Computed values

low-density amorphous structure of InGaZnO4 at 5.24 grams per cubic centimetre, O atom (bonded to 1 In, 1 Ga and 1 Zn; to 2 In, 1 Ga and 1 Zn without the defect; 2.93 Å from the defect) at an O vacancy holding one H (charge -1; as H on metal; the missing O was bonded to 2 In and 2 Zn; nearest metals In at 1.5 Å, In at 2.1 Å, Zn at 2.5 Å, Zn at 2.6 Å and Ga at 3.9 Å); LAK on r2SCAN geometries (remark: such values missed their lab check; a learned potential made the glass; metals trap two of the electrons, and in HSE06 such forms are almost never as stable as charge +1); NQCC C_Q for ¹⁷O 3.28 MHz